DFT results

| compound | symmetry | case | method | displacement of Ta from the lattice site [Å] |
|---|---|---|---|---|
| zinc-blende GaAs | F-43m | Ta on Ga's site, charge +1, 1 unpaired electron | DFT-r2SCAN | 0.00 |